Computed values

| formula | system | functional | remark | change in specific resistance relative to the clean grain boundary [fΩ m²] | RA [fΩ m²] | mean electron reflection probability [%] | areal Landauer conductance [×10¹⁵ S/m²] |
|---|---|---|---|---|---|---|---|
| Cl-doped Σ11(113)[1-10] symmetric tilt grain boundary in bcc W | interstitial, 3.0 solute atoms per nm² | LAK + Landauer transport | the same calculation in r2SCAN missed its lab check on pure metals' clean boundaries; the solute changed the boundary's structure; the functionals differ widely on the added resistance; may not be converged | 0.73 | 2.21 | 62.4 | 0.2825 |
| Ru substituting for Al at the Σ5 (210)[001] symmetric tilt grain boundary in CsCl-type NiAl | 1.36 solute atoms per nm² | PBEsol + Landauer transport | the same calculation in r2SCAN missed its lab check on pure metals' clean boundaries; may not be converged | 0.141 | 0.924 | 48.6 | 0.5260 |
| Ag at the Σ5 (001) twist grain boundary in fcc Rh | substituting for Rh, 2.77 solute atoms per nm² | r2SCAN + Landauer transport | this method missed its lab check on pure metals' clean boundaries; may not be converged | 0.092 | 0.491 | 53.9 | 1.098 |
| fcc Cu Σ7(321)[-111] symmetric tilt GB with Ta solute | substituting for Cu, 4.18 solute atoms per nm² | LAK + Landauer transport | the same calculation in r2SCAN missed its lab check on pure metals' clean boundaries; may not be converged | 0.527 | 0.689 | 44.0 | 0.6389 |
| C at the Σ3(112)[1-10] symmetric tilt GB in fcc Ir | interstitial, 2.76 solute atoms per nm² | r2SCAN + Landauer transport | this method missed its lab check on pure metals' clean boundaries; may not be converged | -0.024 | 0.550 | 52.4 | 0.9520 |
| Mg solute at the Σ19(116)[1-10] symmetric tilt GB in bcc Mo | substituting for Mo, 1.63 solute atoms per nm² | r2SCAN + Landauer transport | this method missed its lab check on pure metals' clean boundaries; may not be converged | 0.031 | 0.882 | 52.1 | 0.5909 |
| Si-doped (21-31) twin boundary in hcp Ru | substituting for Ru, 1.07 solute atoms per nm² | PBEsol + Landauer transport | the same calculation in r2SCAN missed its lab check on pure metals' clean boundaries; may not be converged | 0.078 | 0.845 | 56.1 | 0.6637 |
| Mn_Ni substitutional defect at the (101) twin boundary of MnP-type NiSi | 0.99 solute atoms per nm² | PBEsol + Landauer transport | the same calculation in r2SCAN missed its lab check on pure metals' clean boundaries; a lower structure may exist; the solute hardly binds there; the solute's site lies off the boundary plane; the functionals differ widely on the added resistance; what a magnetic solute adds depends strongly on the functional; may not be converged | -0.080 | 1.53 | 49.2 | 0.3212 |
| Zn substituting for Ti at the (113) twin boundary in C54 TiSi2 | 2.79 solute atoms per nm², with a the shortest axis and c the longest | r2SCAN + Landauer transport | this method missed its lab check on pure metals' clean boundaries; may not be converged | 0.21 | 1.89 | 53.1 | 0.2814 |
| Co substituting for Sc at the Σ5 (310)[001] symmetric tilt grain boundary in L12 Al3Sc | 0.95 solute atoms per nm² | PBEsol + Landauer transport | the same calculation in r2SCAN missed its lab check on pure metals' clean boundaries; may not be converged | 0.31 | 2.07 | 54.6 | 0.2637 |